Calculated properties

SnCdSeTe in R3m, neutral Sn on the Se site, 28-atom cell by r²SCAN+SOC -> DOS near E_F (about ±0.4 eV) 0.199 states/eV per atom
HfTa2C3 in I4/mmm by MACE-MPA-0 (machine-learned potential) -> compression modulus 343 GPa
SnSiO4 in P21/c by hybrid DFT (HSE06) -> calculated direct band gap 3.995 eV
HfTiN in Cmmm by DFT (LDA) -> DOS near E_F (about ±0.2 eV) 0.459 states/eV per atom
B3N2P in P3m1 by DFT (LDA) -> DOS near E_F (about ±0.4 eV) 0.031 states/eV per atom
Ta6GeSi in Pm-3, As-for-Si substitution, 1 in 4 by DFT (r2SCAN) -> lattice parameter a 5.132 Å, ⟨d_NN⟩ (dopant site, 12-fold coordination) 2.891 Å, relative change in mean atomic volume 0.262 %
KYS2(11-20) surface in R-3m, 10.1 Å film by DFT (PBE) -> ⟨d_NN⟩ 2.795 Å, film thickness (nucleus to nucleus) 8.557 Å, closest atom–atom distance 2.605 Å
TaNbC in P3m1 by SevenNet-l3i5 (machine-learned potential) -> formation energy from the elements -0.58 eV atom⁻¹
AgAl5(100) surface in C2/m, 14.1 Å film by PW91 (remark: doubtful: it includes the strain energy of another functional's geometry) -> surface energy per unit area 0.77 J/m²
SnGeTe2 in R3m, (11-20) surface, 10.7 Å film by DFT (PBEsol) -> electron affinity 4.21 eV
SnGeSi in C2/m by DFT (PBEsol) -> closest contact distance among atoms other than hydrogen 2.348 Å
WMo2(010) surface in Cmmm, 19.8 Å film by r²SCAN+rVV10 -> DOS near E_F (about ±0.2 eV) 0.586 states/eV per atom
HfNbS4 in P-3m1, neutral Hf on the Nb site, 24-atom cell, from the pure elements by r²SCAN+D3(BJ) -> formation enthalpy -1.86 eV
GaAlO3(11-20) surface in R3c, 4.9 Å film by DFT (PBE) -> electron affinity 4.84 eV
InAl4P5 in R3m by DFT (PBEsol) -> formation energy from the elements -0.48 eV atom⁻¹
rocksalt lead monotelluride(001) surface in Fm-3m, 19.3 Å film by WC -> electron affinity 3.76 eV; vs lab value: PbTe (Fm-3m): electron affinity = 4.6 eV